First-principles data

* YCoGe5 [#123]: DFT (PBE) density 6.693 g/cm³, mean distance to the nearest neighbour 2.643 Å, lattice constant a 4.241 Å, lattice constant c 7.049 Å, mean distance from the Ge site to its first shell of neighbours 2.793 Å
* Sb2Te3, sheet, -1% biaxial strain in its plane: DFT (PBE) mean distance to the nearest neighbour 3.042 Å, height between the outermost atoms 7.483 Å, shortest distance from Sb to its first shell of neighbours 3.007 Å, longest distance from Sb to its first shell of neighbours 3.185 Å
* AuGaH4 [Cmmm]: PBE+D3(BJ) formation energy 0.28 eV per atom
* Rh2CuAl5 [Pm]: DFT (PBE) density of states within about 0.2 eV of the Fermi level 0.270 states/eV per atom
* MgZn2S3 [#9]: HSE06@PBE computed band gap 3.88 eV
* ZrWN2 [#156]: SevenNet-0 (machine-learned potential) formation energy -0.78 eV per atom
* TiSnTe4 [#74]: MACE-MPA-0 (machine-learned potential) formation energy -0.42 eV per atom
* Zn2Ga3AlO8 [#166]: DFT (PBEsol) formation energy -2.07 eV per atom